Calculated properties

## trigonal ReNiSbO₇ [P3̄]
r2SCAN+U+rVV10 results
density ρ: 6.01 g/cm³
energy relative to the most stable decomposition products: 54 meV per atom

## tetragonal Zn₃Pd₄Si [P4/mmm]
GGA-PBEsol results
incompressibility: 172 GPa